First-principles data

| Formula | Symmetry | System | Method | Remark | Result |
|---|---|---|---|---|---|
| amorphous oxide of In and Zn in the atomic ratio 1:5 | - | O atom (neighbours Zn at 2.00 Å (which has 4 O), Zn at 2.00 Å (3 O), Zn at 2.14 Å (4 O), In at 2.22 Å (6 O); 3.25 Å from the defect) at an O vacancy (charge 0; the missing O was bonded to 4 Zn; nearest metals Zn at 1.6 Å, Zn at 1.8 Å, Zn at 1.8 Å, Zn at 2.2 Å and Zn at 2.7 Å) | LAK ΔSCF on r2SCAN geometries | not checked against measurements; a learned potential made the glass; it may ionize in a larger cell | core-level O 1s binding-energy shift (relative to its element's mean in the defect-free film) -0.26 eV |
| 4H-SiC | - | H-As pair (H_i–As_Si), Si k-site, spin moment 1 μB at q = +1, 0 μB at q = 0, not the ground-state structure at q = 0 but a metastable one | HISS | one charge is never the lowest (negative U); such values missed their lab check | vertical emission energy if radiative (electron capture at charge +1) 1.41 eV; vertical photoionization energy (electron release from charge 0) 2.72 eV; vertical emission energy if radiative (hole capture at charge 0) 0.96 eV; vertical photoionization energy (hole release from charge +1) 2.27 eV |
| HfO2/SiO2 on Si(001) | - | O atom (bonded to 2 Si at 1.62 to 1.64 Å with an angle of 149°; 2.0 Å from the defect's centre; at the Si/SiO2 interface at the channel's lower face) at a Si dangling bond (backed by two Si and one O) with added F (charge 0; 0.1 Å into the amorphous SiO2 from the Si/SiO2 interface at the channel's lower face) in a stack | r2SCAN ΔSCF on HSE06 geometries | atoms' shifts narrowly missed their lab check; one small model of the interface | core-level O 1s binding-energy shift (relative to the same atom without the defect) 0.16 eV |
| Al8SbAs7 | F-43m | Ti in an interstitial position, ordered phase of the alloy | r2SCAN with HSE06 band edges | a lower state may be missing; less sure for a partly filled d or f shell | transition level above valence band (+2/+1) 0.56 eV; transition level below conduction band (+2/+1) 1.09 eV |
| reconstructed NH2,NH-terminated amorphous Si3N4 after addition of HF at 6.9 per nm² | - | recoil ejection of SiF2 from the surface, centre-of-mass kick of 14.59 eV on SiF2 along the outward normal, anchored by 2 Si-N bonds, Si 3.41 Å under the highest atom, 1.16 nm² cell, 0 K, one trajectory, fragment defined as the kicked atoms plus attached ligands, excluding any that came off | r2SCAN molecular dynamics | a learned potential made the glass | kinetic energy of the departing fragment along the normal (at 158.86 fs) 0.52 eV; kinetic energy of the departing fragment along the normal (at 209.94 fs) 0.26 eV |
| Be-Ge co-doped h-BN-like GaN (8.33% Be, 8.33% Ge of cation sites), constrained to be planar | - | 0 GPa, Ga40Be4Ge4N48 quasirandom supercell, single configuration | HSE06 on r2SCAN+rVV10 geometries | not checked against measurements | highest filled level relative to the wurtzite phase's (aligned at the anions) 0.37 eV; lowest empty level relative to the wurtzite phase's (aligned at the anions) -0.07 eV |
| gas-phase Cr(CO)4⁺ production via e⁻ + Cr(CO)4(PF3) → Cr(CO)4⁺ + PF3 + 2e⁻ | - | - | r2SCAN-D4//ωB97X-D3(BJ) | not checked against measurements; a ground state's spin is unsure | thermochemical threshold energy at 0 K 9.35 eV |
| P/ZrN(100) (single adatom, bare surface) | - | - | r2SCAN+rVV10 | not checked against measurements; the program warned about an electronic state | adsorption energy from the free atom (negative if bound) -4.617 eV |
| step Ir(acac)* → Ir(CH3C(O)CHC(CH2)O)* + H* on an Ir(100) slab | - | acac: acetylacetonate | RPBE//rev-vdW-DF2 | this method puts whole depositions too far uphill | reaction energy (each species adsorbed separately) -0.40 eV |
| amorphous In-Zn oxide (In:Zn = 1:1) | - | In atom (with a share of the trapped electrons; neighbours O at 2.12, 2.22, 2.29 and 2.38 Å; nearest metal Zn at 2.84 Å; 1.95 Å from the defect) at an O vacancy with one H 3.6 Å away (charge -1; as H on metal; the missing O was bonded to 1 In and 3 Zn; the metals nearest to the vacant site are In at 2.0 Å, Zn at 2.1 Å, In at 2.4 Å, In at 2.6 Å and Zn at 3.1 Å) | r2SCAN | a learned potential made the glass; it may ionize in a larger cell; metals trap two of the electrons, and in HSE06 such forms are almost never as stable as charge +1 | gain of s electrons in the atom's sphere (relative to the same atom without the defect) 0.19 |
| amorphous oxide of In and Ga in the atomic ratio 2:1 | - | Ga atom (with a share of the trapped electrons; neighbours O at 1.90, 1.91, 2.07 and 2.12 Å; nearest metal Ga at 2.60 Å; 1.85 Å from the defect) at an O vacancy holding one H (charge -1; as H on metal; the missing O was bonded to 1 In and 2 Ga; nearest metals Ga at 1.8 Å, Ga at 2.0 Å, In at 2.4 Å, Ga at 2.8 Å and In at 3.1 Å) | r2SCAN | a learned potential made the glass; it may ionize in a larger cell; metals trap two of the electrons, and in HSE06 such forms are almost never as stable as charge +1 | gain of s electrons in the atom's sphere (relative to the same atom without the defect) 0.09 |
| gas-phase abstraction Rh(Me-amd)(CO)2 + NH2 → Rh(CH3NC(CH2)NCH3)(CO)2 + NH3 | - | Me-amd: N,N'-dimethylacetamidinate | PBE0-D3(BJ)//ωB97X-D3(BJ) | the same calculation in ωB97M-V missed its lab check on activation energies | activation enthalpy at 298 K (from separated reactants, doublet path) 12.2 kJ/mol |